Computed values

At the DFT-PBEsol level, atomic site-swapping disorder in Pd2Si (palladium silicide) (P-62m) (long-range order parameter S = 0.50, with 1 fully ordered and 0 fully disordered) (remark: the lattice partly rebuilt itself on relaxing; a cell changed shape, which a film might not allow) shows a density of states at the Fermi level of 0.33 states/(eV atom) and an energy above the perfect crystal of 0.208 eV/atom.
At the RPBE on r2SCAN geometries level, Ru(i) diffusion in TaC (tantalum carbide) (Fm-3m) (remark: not checked against measurements) shows a migration barrier (in all three dimensions) of 1.13 eV and a solution energy at the highest saddle (against bulk Ru) of 9.81 eV.
At the r2SCAN ΔSCF level, an O atom (bonded to 5 Ti at 2.05 to 2.23 Å; 0.1 Å from the defect's centre; in the electrode's outer plane) at an N vacancy (in the electrode's outer plane) in a stack of TiN(001)/a-HfO2/TiN(001) (+5.2 O/nm²) (remark: atoms' shifts narrowly missed their lab check; one small model of the interface; the stack has a lower, rebuilt form; atoms move off their sites) shows a core-level O 1s binding-energy shift (relative to the same atom without the defect) of 1.11 eV.
At the RPBE//rev-vdW-DF2 level, BH2OC(CH3)(CHC(CH3)(O))(ads) on Mo(111) (remark: the same calculation in rev-vdW-DF2 missed its lab check on binding energies) shows a harmonic free energy of adsorption at 10 Pa (200 °C) of 0.16 eV, a harmonic free energy of adsorption at 10 Pa (300 °C) of 0.46 eV and a harmonic free energy of adsorption at 10 Pa (400 °C) of 0.76 eV.
At the scalar-relativistic r2SCAN level, an isolated system of one neutral fluorine atom and one neutral indium atom (lowest electronic state found, relative to the separated-atom limit) (remark: not checked against measurements) shows an interaction energy (0.2 Å apart) of 8194.5 eV, an interaction energy (0.25 Å apart) of 5047.3 eV, an interaction energy (0.3 Å apart) of 3305.8 eV, an interaction energy (0.35 Å apart) of 2289.9 eV, an interaction energy (0.4 Å apart) of 1650.0 eV and an interaction energy (0.45 Å apart) of 1204.5 eV.
At the optB88-vdW//rev-vdW-DF2 level, the reaction Ru(CH3)F4* → RuF4* + CH3* on Ru(0001) (remark: this method puts whole depositions too far uphill) shows a reaction energy (each species adsorbed separately) of -0.45 eV.
At the scalar-relativistic r2SCAN level, an isolated pair of neutral C and Pt atoms (lowest electronic state found, spin-unrestricted) shows an expectation value of S² (1.1 Å apart) of 0.00, an expectation value of S² (1.2 Å apart) of 0.00, an expectation value of S² (1.3 Å apart) of 0.00, an expectation value of S² (1.4 Å apart) of 0.00 and an expectation value of S² (1.5 Å apart) of 0.00.
According to ωB97M-V//ωB97X-D3(BJ), gaseous SnCl3(NH2) (name: amidotrichlorotin) has a N 2p share of the orbital emptied by vertical ionization of 83 %, a Cl 3p share of the orbital emptied by vertical ionization of 12 % and a root-mean-square radius of the orbital emptied by vertical ionization of 1.6 Å.
At the PBEsol (partly with r2SCAN force constants) + T-matrix and Boltzmann transport level, a Zn-for-Si substitution in zinc-blende GeSi (modeled as ordered, q = -2 defects at 1E20/cm³, 300 K, single-mode relaxation-time approximation, no phonon scattering by electrons or holes) (remark: the same calculation in r2SCAN missed its lab check on dopants that give free carriers; the real, disordered material conducts heat much less well) shows a phonon frequency (below which 50% of the heat is carried) of 1.3 THz and a phonon mean free path (below which 50% of the heat is carried) of 930 nm.
At the RPBE//rev-vdW-DF2 level, dissociation of adsorbed C2H2 into CHC* and H* on Si-terminated C54 TiSi2(111) (remark: not checked against measurements) shows a reaction energy (each species adsorbed separately) of 0.86 eV.
At the HSE06-D3(BJ)//r2SCAN+rVV10 level, the etch step (*O)3Si(CH3) + H2O(g) → (*O)3Si(OH) + CH4(g) (H2O replacing CH3) on α-cristobalite SiO2(101) with 4.9 Si-CH3 per nm² (cell area 1.63 nm²) (remark: not checked against measurements) shows an adsorption energy before reaction (negative if bound) of -0.32 eV, a reaction energy (from the separated reactants to the separated products) of -1.09 eV, a reaction energy (from the separated reactants to the adsorbed products, before desorption) of -1.19 eV and a desorption energy of the gaseous product of 0.10 eV.
At the r2SCAN with semicore states level, an O atom (bonded to 2 In and 2 Zn at 2.01 to 2.29 Å) in amorphous In-Zn-O with In:Zn = 1:3 (defect-free, melt-quenched sample 4) (remark: such values missed their lab check; a learned potential made the glass) shows a quadrupole coupling C_Q of ¹⁷O of 3.39 MHz.
According to r2SCAN + T-matrix and Boltzmann transport, H on O's site in monoclinic ZrO2 (P21/c) (threefold O site, charge +1, no free-carrier scattering, 1e20 defects/cm³) (remark: this method missed its lab check on dopants that give free carriers; the host's anharmonic force constants fit less well than usual) has a mean phonon-defect scattering rate from the mass change alone (1.5 THz) of 0.016 ns⁻¹, a mean phonon-defect scattering rate from the mass change alone (2 THz) of 0.050 ns⁻¹, a mean phonon-defect scattering rate from the mass change alone (3 THz) of 0.32 ns⁻¹, a mean phonon-defect scattering rate from the mass change alone (4 THz) of 3.5 ns⁻¹, a mean phonon-defect scattering rate from the mass change alone (6 THz) of 9.7 ns⁻¹ and a mean phonon-defect scattering rate from the mass change alone (8 THz) of 24 ns⁻¹.
According to CCSD(T)//ωB97X-D3(BJ), gaseous RhH2F (name: fluorodihydridorhodium) (remark: not checked against measurements; a species has a lower, rearranged form; a ground state's spin is unsure) has an adiabatic ionization energy (the cation is rearranged) of 9.47 eV.
At the LAK on r2SCAN geometries level, an H atom (neighbours Ga at 1.64 Å (which has 3 O), In at 1.92 Å (5 O); nearest O at 2.66 and 2.77 Å) at an O vacancy holding one H (charge +1; as H on metal; the missing O was bonded to 2 In and 1 Ga; nearest metals Ga at 1.6 Å, In at 2.1 Å, In at 2.9 Å, In at 3.1 Å and Ga at 3.2 Å) in amorphous indium gallium zinc oxide with an atomic ratio of In:Ga:Zn = 4:2:3 (remark: such values missed their lab check, which had only other elements; a learned potential made the glass) shows a quadrupole coupling C_Q of ²H of 0.079 MHz and a field-gradient asymmetry η of 0.21.
At the LAK on r2SCAN geometries level, an O atom (neighbours Ga at 2.04 Å (which has 5 O), In at 2.06 Å (6 O), In at 2.15 Å (6 O), In at 2.27 Å (5 O); 2.95 Å from the defect) at an O vacancy (charge +1; the missing O was bonded to 2 In and 2 Ga; nearest metals In at 2.1 Å, Ga at 2.3 Å, In at 2.3 Å, Ga at 2.4 Å and In at 3.0 Å) in amorphous indium gallium zinc oxide with an atomic ratio of In:Ga:Zn = 3:2:1 (remark: a learned potential made the glass; it may ionize in a larger cell; this form is never the stable one in HSE06) shows a net s spin on the atom (in its PAW sphere) of 0.006 electrons and a net p spin on the atom (in its PAW sphere) of 0.031 electrons.
According to DFT-PBEsol, Co at the Ru(0001)/Si-terminated 3C-SiC(111) coincidence interface (1 solute per 0.76 nm², 4:3 surface unit cell match, twist angle 30°, SiC strain 1.4% and 1.4%) (remark: the same calculation in r2SCAN missed its lab check; an idealized interface, with no sites tried inside the SiC) has a Rice-Wang change in the work of separation per solute atom (negative if embrittling) (solute on the Ru fracture surface) of 0.13 eV.
At the DFT (LDA) level, wurtzite Al0.75Sc0.25N alloyed with La at 16.7% of the cation sites ((0001) film, 0% epitaxial strain, one Al28Sc12La8N48 SQS supercell, single-domain state) (remark: the same calculation in r2SCAN+rVV10 missed its lab check) shows a piezoelectric constant d33,f of a clamped film (along its normal) of 11.25 pm/V.
According to harmonic transition-state theory on RPBE//rev-vdW-DF2, the bond-breaking step that turns adsorbed N2H4 into adsorbed NH2NH plus hydrogen adatom on Hf/N-terminated HfN(100) (remark: the program warned about an electronic state; the barrier may be too low, as DFT didn't follow the whole path) has a log10 of the forward rate constant in s⁻¹ (200 °C) of 6.5, a log10 of the forward rate constant in s⁻¹ (300 °C) of 7.6, a log10 of the forward rate constant in s⁻¹ (400 °C) of 8.4 and a log10 of the backward rate constant in s⁻¹ (300 °C, per site at unit coverages) of -2.5.
According to rev-vdW-DF2//r2SCAN+rVV10, Ti(NMe2)4 adsorbed on bare β-Ga2O3(010) (associative (non-dissociative) adsorption at 0.73 nm⁻²) (remark: not checked against measurements; partly dissociated, with a bond stretched by over 18%; the surface is metastable, as it has a lower form; a bond of the surface opens) has an adsorption energy (negative if bound) of -4.35 eV.
According to ωB97M-V//ωB97X-D3(BJ), the gas-phase electron-impact dissociative ionization ClNO2 + e⁻ → Cl⁺ + NO2 + 2e⁻ (remark: not checked against measurements) has a thermochemical threshold energy at 0 K of 14.44 eV.
At the DD-PBE0 on HSE06 geometries level, a Mn-for-Hf substitution in monoclinic hafnium oxide (charge 0, spin 3/2, about C1 symmetry, nucleus: Hf with 7 O at 2.05 to 2.27 Å, 3.29 Å from the atom with the most spin) (remark: hardly checked against measurements for such a metal; the isotropic part lacks core polarization) shows an isotropic ¹⁷⁷Hf hyperfine coupling a of 4.69 MHz and an axial ¹⁷⁷Hf hyperfine coupling b (A∥ = a + 2b) of 0.33 MHz.
At the LDA + Landauer transport level, Co at the Σ7 (111) twist grain boundary in fcc Cu (on Cu sites, solute coverage 2.58 atoms/nm²) (remark: the same calculation in r2SCAN missed its lab check on pure metals' clean boundaries; the solute hardly binds there; the solute's site lies off the boundary plane; the solute changed the boundary's structure; the functionals differ widely on the added resistance; what a magnetic solute adds depends strongly on the functional; may not be converged) shows a specific resistance of one spin channel alone (spin up) of 0.286 fΩ m² and a specific resistance of one spin channel alone (spin down) of 1.16 fΩ m².
According to HSE06 on r2SCAN geometries, an H atom (neighbours Ga at 1.61 Å (which has 3 O), In at 2.08 Å (5 O); nearest O at 2.65 and 2.67 Å) at an O vacancy holding one H (charge 0; as H on metal; the missing O was bonded to 2 In, 1 Ga and 1 Zn; nearest metals In at 1.9 Å, In at 2.0 Å, In at 2.6 Å, In at 2.8 Å and Ga at 3.4 Å) in amorphous indium gallium zinc oxide with an atomic ratio of In:Ga:Zn = 2:3:1 (remark: not checked against measurements; a learned potential made the glass; this form is never the stable one in HSE06) has an isotropic ¹H hyperfine coupling of 8.6 MHz, a principal ¹H hyperfine value (smallest in size) of 7.1 MHz, a principal ¹H hyperfine value (middle in size) of 7.6 MHz and a principal ¹H hyperfine value (largest in size) of 11.0 MHz.